First-principles data

[PET-OMat-S (machine-learned potential)] collapsed tetragonal CaFe2As2: volume per atom = 17 Å³ per atom